First-principles data

When an isolated sheet of monoclinic As1 Cl2 P1 Sn2 (Pm, no. 6) (1 ML) is calculated with HSE06+D3(BJ)-ATM, the calculated smallest direct gap is 2.420 eV.

We ran DFT-PBEsol on the (110) surface of cubic V (Im-3m, no. 229) (10.5 Å thick film) and found that its calculated band gap is 0.0 eV. Experiment gives bulk V (Im-3m) a band gap of 0 eV (a metal, no gap).

When BaPbHf2O6 (Amm2) is calculated with HSE06@PBE, the calculated band gap is 5.1 eV.

When the (11-20) surface of rhombohedral Cd1 Pb1 S1 Se1 (R3m, no. 160) (6.0 Å thick film) is calculated with DFT-PBE (remark: doubtful: it includes the strain energy of another functional's geometry), the surface energy is 0.2 J/m2.

When RuCoCu2 (P3m1) is calculated with DFT-PBEsol, the lowest optical phonon at the zone centre (negative if imaginary) is 93.04 cm⁻¹.

When the (100) surface of monoclinic Al1 In1 O3 (C2/m, no. 12) (12.6 Å thick film) is calculated with DFT-PBEsol, the electron affinity is 4.2 eV.

We ran DFT-PBEsol on a substitutional N impurity at the S site (next to 1 Hg and 3 Mg) in rhombohedral ordered Mg0.5Hg0.5S (R3m, no. 160) (biaxially strained by +1.5% in the (0001) plane ({111} in cubic notation), 12.5% replaced by nitrogen) and found that its calculated widest gap near the Fermi level is 0.663 eV and its calculated gap between filled and empty levels is 0.000 eV.

We ran DFT-r2SCAN on a neutral vacant Si site (site 1 of 2) in monoclinic ordered Sn0.2Si0.3Ge0.5 (Cm, no. 8) (supercell of 30 atoms) and found that its mean outward shift of the defect site's first shell of neighbours is -0.249 Å and its largest shift of a host atom is 0.458 Å.

When SnZnSSe (R3m) is calculated with MS2, the hole mass (harmonic mean over directions) is 0.422 m_e.

We ran DFT-PBEsol on neutral antisite Al on the Ga sublattice in tetragonal Al1 Au1 Ga1 (I-4m2, no. 119) (24-atom supercell at +4.5% equibiaxial strain parallel to (001), pure elements as reservoirs) and found that its defect formation energy is -0.3 eV.

We ran DFT (LDA) on orthorhombic ordered AlP0.5As0.5 (Pmn2_1, no. 31) (remark: doubtful) and found that its mean electronic relative permittivity is 8.983 and its long-wavelength refractive index (mean over directions) is 2.997.

When AuCu (P-6m2) is calculated with DFT-PBE, the density of states within about 0.2 eV of the Fermi level is 0.309 states/eV per atom and the mean Fermi velocity is 11.03 10⁵ m/s.

We ran DFT-PBE on Sb substituting for Ti in TiSnS4 (P-3m1) (1 in 4) (remark: doubtful) and found that its net spin moment of the cell is 0.000 μB and its largest spin moment on one atom is 0.000 μB.

We ran SCAN on the (001) surface of cubic Re1 S1 Te1 (F-43m, no. 216) (10.2 Å thick film) (remark: doubtful: it includes the strain energy of another functional's geometry) and found that its surface energy is 0.6 J/m2.

When the (11-20) surface of HfMoFe2Sb2 (R3m) (6.3 Å film) is calculated with DFT-PBEsol (remark: doubtful), the mean distance to the nearest neighbour is 2.456 Å, the distance between the film's outermost nuclei is 4.524 Å and the shortest distance between two atoms is 2.324 Å.

When the (11-20) surface of rhombohedral Fe1 Pt1 Si4 (R-3m, no. 166) (7.6 Å thick film) is calculated with DFT-PBEsol (remark: doubtful), the surface energy is 1.7 J/m2.

When the (110) surface of 3C-SiC (F-43m, no. 216) (9.2 Å film with H-terminated surfaces) is calculated with r²SCAN+D3(BJ) (remark: doubtful: it includes the strain energy of another functional's geometry), the surface energy relative to the bulk and H2 molecules is 0.137 J/m².

When monoclinic Ge9 Si1 Sn2 (Cm, no. 8) is calculated with DFT-HSE06 (remark: doubtful: it includes the strain energy of another functional's geometry), the energy of mixing from Ge3Si and Ge3Sn in the Cm structure is 7.047 meV/atom.

When a neutral Pt-on-Br antisite in PtPBr (P3m1) (27-atom cell, from the pure elements) is calculated with PBE+rVV10L (remark: doubtful: it includes the strain energy of another functional's geometry), the defect formation energy is 2.0 eV.

When a neutral O interstitial defect in trigonal Se (P3_121, no. 152) (supercell size: 27 atoms, reference: pure elements) is calculated with PBE+D4 (remark: doubtful: it includes the strain energy of another functional's geometry), the defect formation energy is 0.0 eV.

We ran DFT-PBEsol on the (110) surface of CoNiSi2 (Pmc21) (8.2 Å film) and found that its work function is 4.5 eV.

When a (11-20)-oriented slab of N1 Ta1 (thickness ≈ 7 Å, V substituted for the outermost Ta) is calculated with DFT-PBEsol, the net moment is 0.3 μB/atom.

When trigonal Al1 Ga1 In1 N3 (P3m1, no. 156) is calculated with DFT (LDA) (remark: doubtful), the hole mass (harmonic mean over directions) is 0.355 m_e.

We ran PET-MAD-S 1.6 (machine-learned potential) on a neutral vacant As site in rock-salt AlAs (Fm-3m, no. 225) (54-atom simulation cell, Al-rich chemical potentials) and found that its defect formation energy is 0.1 eV.